DFT results

According to r2SCAN meta-GGA, the Hf-Cu-In compound HfCu$_9$In$_2$ [#166] has a mean Bader basin volume (Hf) of 14.9 Å³, a mean Bader basin volume (Cu) of 12.9 Å³ and a mean Bader basin volume (In) of 18.0 Å³.